Computed values

When a pair of Mg_Zn and Zn_Mg antisite defects in intermetallic MgZrZn (P4mm) (charge: 0) is calculated with r2SCAN, the site-exchange energy for two neighboring atoms is 0.50 eV.
We ran r2SCAN on a pair of Cu_O and O_Cu antisite defects in copper oxide Cu2O (Cmcm) (charge: 0) (remark: ends as another defect, in which an exchanged atom lies far from the site that it was given) and found that its site-exchange energy for two neighboring atoms is 1.37 eV.
We ran r2SCAN on a pair of Ag_Pb and Pb_Ag antisite defects in intermetallic DyAgPb (P6_3mc) (charge: 0) and found that its site-exchange energy for two neighboring atoms is 1.70 eV.
We ran r2SCAN on a pair of Ga_Sb and Sb_Ga antisite defects in tetragonal double perovskite Sr2GaSbO6 (charge: 0) and found that its site-exchange energy for two neighboring atoms is 1.09 eV.
We ran r2SCAN on a pair of Ag_Ir and Ir_Ag antisite defects in intermetallic Ca6Ir2Ag (Immm) (charge: 0) and found that its site-exchange energy for two neighboring atoms is 0.41 eV.
We ran r2SCAN on a pair of Ca_Ti and Ti_Ca antisite defects in calcium titanium oxide Ca2TiO4 (Pnma) (charge: 0) and found that its site-exchange energy for two neighboring atoms is 2.53 eV.
When a pair of Ag_Hg and Hg_Ag antisite defects in Ag2 Hg1 Se4 Si1 (I-42m) (charge: 0) is calculated with r2SCAN+rVV10, the site-exchange energy for two neighboring atoms is 0.12 eV.
We ran r2SCAN on a pair of Al_Ca and Ca_Al antisite defects in beta-Ca3Al2N4 (charge: 0) and found that its site-exchange energy for two neighboring atoms is 3.83 eV.